{"formula": "a-InGaZnO (In:Ga:Zn = 5:1:3)", "case": "O atom (bonded to 3 In and 1 Zn; 3.83 Å from the defect) at interstitial H (charge +1; as a hydroxyl; nearest metals Zn at 2.4 Å, In at 2.7 Å, In at 2.9 Å, In at 2.9 Å and In at 2.9 Å)", "xc": "r²SCAN", "remark": "such values missed their lab check; a learned potential made the glass; includes a lasting rearrangement of the glass", "¹⁷O quadrupolar coupling constant C_Q [MHz]": 2.83, "electric-field-gradient (EFG) asymmetry η": 0.18}
{"formula": "amorphous Ga-Zn mixed oxide with a molar Ga-to-Zn ratio of 1:1", "case": "Zn atom (neighbours O at 1.99, 2.05, 2.06 and 2.21 Å; H at 1.72 Å; nearest metal Zn at 2.91 Å; 1.72 Å from the defect) at interstitial H (charge -1; as H on metal; nearest metals Zn at 1.7 Å, Zn at 1.8 Å, Ga at 2.5 Å, Zn at 3.1 Å and Ga at 3.3 Å)", "xc": "LAK on r²SCAN geometries", "remark": "such values missed their lab check; a learned potential made the glass; usually not the lowest form at this charge", "⁶⁷Zn NQCC (C_Q) [MHz]": 24.5, "electric-field-gradient (EFG) asymmetry η": 0.11}
{"formula": "breaking of the Ge-Si bond in a cluster model of SiGe, GeH2(SiH3)-SiH3, on reaction with NH3 in the aqueous phase", "case": "3 extra explicit H2O, [etchant] = 1 M, direct route, no adduct", "xc": "r²SCAN-D4/SMD//B3LYP-D4", "remark": "this method missed its lab check; ωB97M-V's barriers for Ge and SiGe are far above those from measured etch rates", "maximum Gibbs energy rise from the reactants or any minimum to a later transition state at 25 °C [kJ mol⁻¹]": 172.7, "log10 of the pseudo-first-order Eyring rate constant per bond in s⁻¹ at 25 °C and 1 mol/L etchant": -17.5}
{"formula": "Al/Ru-terminated RuAl(110) with one Ru atom in the outermost plane replaced by N", "case": "N does not stay on-site when relaxed", "xc": "RPBE on rescaled rev-vdW-DF2 geometries", "remark": "the same calculation in rev-vdW-DF2 missed its lab check on pure metals", "energy change on replacing one ruthenium atom with nitrogen drawn from gaseous NH3 less 3/2 H2, the removed atom going to solid ruthenium [eV]": 1.49, "segregation energy ΔE_seg referenced to a like site 4.2 Å beneath the surface (negative values favour this site) [eV]": -1.62}
{"formula": "gas-phase formation of MoO(SiH3)F3 and SiH3F from MoOF4 and Si2H6 by silylation", "xc": "ωB97M-V//ωB97X-D3(BJ)", "remark": "not checked against measurements", "298 K reaction enthalpy [kJ mol⁻¹]": -42.8, "free enthalpy of reaction ΔrG at 100 °C and 1 bar [kJ mol⁻¹]": -49.0, "free enthalpy of reaction ΔrG at 200 °C and 1 bar [kJ mol⁻¹]": -50.4, "free enthalpy of reaction ΔrG at 300 °C and 1 bar [kJ mol⁻¹]": -51.6, "free enthalpy of reaction ΔrG at 400 °C and 1 bar [kJ mol⁻¹]": -52.8}
{"formula": "non-polar orthorhombic (Pbcn) HfO2 with Zr on 25% of the cation sites, with the dopants filling adjacent cation planes in turn, normal to the polar phase's b axis", "case": "relaxed lattice, Hf24Zr8O64 simulation cell", "xc": "LDA", "remark": "not checked against measurements", "energy relative to the polar orthorhombic Pca2_1 phase [meV per formula unit]": 133.6}
{"formula": "α-quartz SiO2", "sg": "P3221", "case": "gallium–hydrogen defect pair (Ga_Si–H_i), charge +1, spin 1/2, about C1 symmetry, nucleus: O with 1 Si at 1.70 Å and 1 Ga at 1.91 Å, with the most spin", "xc": "HSE06", "remark": "HSE06, which gave the structure, may spread the hole too far", "¹⁷O isotropic hyperfine coupling constant [MHz]": -50.0, "anisotropic part b of the ¹⁷O hyperfine interaction (A∥ = a_iso + 2b) [MHz]": -121, "¹⁷O CQ [MHz]": -12.5, "EFG asymmetry (Vxx − Vyy)/Vzz": 0.68, "Voronoi atomic spin population ρ [electrons]": 0.801, "atomic s spin population ρs (PAW sphere) [electrons]": 0.012}
{"formula": "gaseous 1,2,4-triazole", "case": "N atom (bonded to H, C and N), isolated molecule", "xc": "r²SCAN on r²SCAN+rVV10 geometries", "initial-state Bader charge of N (no core hole) [e]": -0.89, "N Bader charge (core-hole state, incl. hole charge) [e]": -0.96}
{"formula": "OH* → H* + O* on Ir(211)", "xc": "harmonic transition-state theory on r²SCAN+rVV10//rev-vdW-DF2", "remark": "the same calculation in rev-vdW-DF2 missed its lab check on barriers", "200 °C forward rate constant, log10(k/s⁻¹)": 4.1, "300 °C forward rate constant, log10(k/s⁻¹)": 5.6, "400 °C forward rate constant, log10(k/s⁻¹)": 6.7, "log10 of the reverse rate coefficient in s⁻¹ per surface site at 300 °C, for unit coverages of the reacting species": 2.0}
{"formula": "amorphous In-Ga mixed oxide with a molar In-to-Ga ratio of 1:2", "case": "In atom (neighbours O at 2.07, 2.10, 2.11, 2.20 and 2.30 Å; nearest metal Ga at 3.10 Å; 2.27 Å from the defect) at an O vacancy (charge +1; the missing O was bonded to 1 In and 2 Ga; nearest metals Ga at 1.8 Å, Ga at 2.0 Å, In at 2.3 Å, In at 3.3 Å and Ga at 3.5 Å)", "xc": "HSE06 on r²SCAN geometries", "remark": "not checked against measurements; a learned potential made the glass; it may ionize in a larger cell; this method's Ga and In couplings were 30 to 70% too small in two measured radicals; the isotropic part lacks core polarization; this form is never the stable one in HSE06", "¹¹⁵In isotropic hyperfine coupling constant [MHz]": 215, "smallest-magnitude eigenvalue of the In-115 hyperfine matrix [MHz]": 208, "intermediate-magnitude principal value of the ¹¹⁵In hyperfine tensor [MHz]": 208, "strongest principal hyperfine coupling to the indium-115 nucleus [MHz]": 230}
{"formula": "N2H4* → 2 NH2* on Mo(111)", "xc": "optB88-vdW//rev-vdW-DF2", "remark": "the same calculation in rev-vdW-DF2 missed its lab check", "activation barrier relative to the adsorbed reactant [eV]": 0.22, "transition-state energy relative to the gas-phase reactant [eV]": -1.24}
{"formula": "gas-phase reaction BMe2(iPr) → BHMe2 + propene", "xc": "transition-state theory on PBE0-D3(BJ)", "remark": "not checked against measurements; the saddle lies below the separated products", "log10 k_uni (s⁻¹) in the high-pressure limit at 200 °C": -2.5, "log10 k_uni (s⁻¹) in the high-pressure limit at 300 °C": 0.1, "log10 k_uni (s⁻¹) in the high-pressure limit at 400 °C": 1.9}
{"formula": "formation of the RuFCl⁺/Cl⁻ ion pair in electron collisions with free RuFCl2 molecules", "xc": "r²SCAN-D4//ωB97X-D3(BJ)", "remark": "not checked against measurements", "thermochemical threshold at 0 K [eV]": 9.03}
{"formula": "hydrogen-passivated germanium (110) surface", "case": "reaction SiH2Cl2(g) + H* → SiHCl2* + H2(g) (exchange with a surface group; the two bonds swap partners) at a surface Ge atom, 1.36 nm² surface cell", "xc": "r²SCAN+rVV10", "TS distance between the Si and Ge atoms that become bonded [Å]": 2.78, "R(H-H) in the transition-state geometry, new bond [Å]": 1.17, "transition-state interatomic distance of the Si–H bond broken in the reaction [Å]": 1.64, "transition-state interatomic distance of the Ge–H bond broken in the reaction [Å]": 1.88, "lower bound on the imaginary frequency of the transition state [cm⁻¹]": 1098}
{"formula": "Si adatom on the Si/Ti-terminated (001) surface of FeB-type TiSi", "case": "bulk-terminated, minimum-surface-energy termination", "xc": "r²SCAN", "remark": "this method missed its lab check on pure metals' adatoms; this ideal face wouldn't be stable in equilibrium", "migration energy Em for motion along [010] [eV]": 1.12, "Em⊥, migration barrier perpendicular to the [010] direction [eV]": 1.71}
{"formula": "the gas-phase protolysis MoF6 + CH3CH(CH3)OH → Mo(CH3CH(CH3)O)F5 + HF", "xc": "ωB97X-D3(BJ)", "S(TS) − S(separated reactants) at 298 K and 1 bar on the singlet spin surface [J/(mol K)]": -181.5, "ΔZPVE from the separated reactants to the singlet TS [kJ mol⁻¹]": -1.0}